Simulation summary

crystal  theory  remark  result
amorphous Si91Ti9 oxide  r2SCAN+rVV10  a learned potential made the glass; this method failed its lab check; its conductivities tend to be low  100 K thermal conductivity by the Allen-Feldman (AF) method 0.466 W/m-K; 150 K thermal conductivity by the Allen-Feldman (AF) method 0.644 W/m-K; 200 K thermal conductivity by the Allen-Feldman (AF) method 0.768 W/m-K; 250 K thermal conductivity by the Allen-Feldman (AF) method 0.858 W/m-K; 400 K thermal conductivity by the Allen-Feldman (AF) method 1.02 W/m-K; 500 K thermal conductivity by the Allen-Feldman (AF) method 1.08 W/m-K
non-crystalline Se28Te28Sb24S20  r2SCAN+rVV10  a learned potential made the glass; this method failed its lab check; its conductivities tend to be low  600 K thermal conductivity by the Allen-Feldman (AF) method 0.149 W/m-K
amorphous Al60La40 oxide  r2SCAN+rVV10  a learned potential made the glass; this method failed its lab check; its conductivities tend to be low  600 K thermal conductivity by the Allen-Feldman (AF) method 0.985 W/m-K
non-crystalline TiO2-La2O3-Al2O3-Nb2O5 (molar ratio 63.9:13.6:12.2:10.2)  r2SCAN+rVV10  a learned potential made the glass; this method failed its lab check; its conductivities tend to be low  100 K thermal conductivity by the Allen-Feldman (AF) method 0.416 W/m-K; 150 K thermal conductivity by the Allen-Feldman (AF) method 0.600 W/m-K; 200 K thermal conductivity by the Allen-Feldman (AF) method 0.734 W/m-K; 250 K thermal conductivity by the Allen-Feldman (AF) method 0.832 W/m-K; 400 K thermal conductivity by the Allen-Feldman (AF) method 0.993 W/m-K; 500 K thermal conductivity by the Allen-Feldman (AF) method 1.04 W/m-K
non-crystalline SrO-doped SiO2 (10 mol% SrO)  r2SCAN+rVV10  a learned potential made the glass; this method failed its lab check; its conductivities tend to be low  600 K thermal conductivity by the Allen-Feldman (AF) method 0.996 W/m-K
non-crystalline HfO2-TiO2-Ta2O5-ZrO2 (molar ratio 58.2:20.9:9.9:11)  r2SCAN+rVV10  a learned potential made the glass; this method failed its lab check; its conductivities tend to be low  600 K thermal conductivity by the Allen-Feldman (AF) method 0.990 W/m-K
non-crystalline TiO2-Al2O3 (molar ratio 83:17)  r2SCAN+rVV10  a learned potential made the glass; this method failed its lab check; its conductivities tend to be low  100 K thermal conductivity by the Allen-Feldman (AF) method 0.530 W/m-K; 150 K thermal conductivity by the Allen-Feldman (AF) method 0.800 W/m-K; 200 K thermal conductivity by the Allen-Feldman (AF) method 1.00 W/m-K; 250 K thermal conductivity by the Allen-Feldman (AF) method 1.15 W/m-K; 400 K thermal conductivity by the Allen-Feldman (AF) method 1.39 W/m-K; 500 K thermal conductivity by the Allen-Feldman (AF) method 1.47 W/m-K
amorphous Zr90Ge5Hf5 oxide  r2SCAN+rVV10  a learned potential made the glass; this method failed its lab check; its conductivities tend to be low  100 K thermal conductivity by the Allen-Feldman (AF) method 0.507 W/m-K; 150 K thermal conductivity by the Allen-Feldman (AF) method 0.726 W/m-K; 200 K thermal conductivity by the Allen-Feldman (AF) method 0.880 W/m-K; 250 K thermal conductivity by the Allen-Feldman (AF) method 0.987 W/m-K; 400 K thermal conductivity by the Allen-Feldman (AF) method 1.15 W/m-K; 500 K thermal conductivity by the Allen-Feldman (AF) method 1.20 W/m-K